crystal & symmetry & case & method & HSE06 band gap of the underlying bands, including spin–orbit coupling [eV] \\
\hline
InGaAsP & No. 160 & - & r2SCAN's bands fitted to HSE06's (with spin-orbit coupling) & 0.72 \\
NbSe$_{2}$Cl$_{2}$ & No. 2 & - & r2SCAN's bands fitted to HSE06's (with spin-orbit coupling) & 1.87 \\
MgSb$_{2}$ & No. 98 & - & r2SCAN's bands fitted to HSE06's (with spin-orbit coupling) & 1.34 \\
Bi$_{3}$W$_{2}$AsO$_{12}$ & No. 1 & - & r2SCAN's bands fitted to HSE06's (with spin-orbit coupling) & 3.29 \\
Zn$_{3}$Al$_{2}$Se$_{6}$ & No. 146 & - & r2SCAN's bands fitted to HSE06's (with spin-orbit coupling) & 2.71 \\
InGeTe$_{3}$ & No. 148 & temperature: 600, bands: hse06, carriers: holes, doping: 19 & r2SCAN's bands fitted to HSE06's (with spin-orbit coupling) & 0.95 \\
GaAl4Sb5 & Imm2 & - & r2SCAN's bands fitted to HSE06's (with spin-orbit coupling) & 1.38 \\
CuCdAlS3 & Cm & - & r2SCAN's bands fitted to HSE06's (with spin-orbit coupling) & 1.93 \\
Ag2MgSiTe4 & I-4 & - & r2SCAN's bands fitted to HSE06's (with spin-orbit coupling) & 1.59 \\
monoclinic ZnAg2GeS4 & #7 & temperature: 600, bands: hse06, carriers: electrons, doping: 19 & r2SCAN's bands fitted to HSE06's (with spin-orbit coupling) & 2.29 \\
Cu$_{2}$MgSnS$_{4}$ & No. 121 & - & r2SCAN's bands fitted to HSE06's (with spin-orbit coupling) & 1.50 \\
ZrCuSiAs-type LaZnAsO & - & - & r2SCAN's bands fitted to HSE06's (with spin-orbit coupling) & 1.22 \\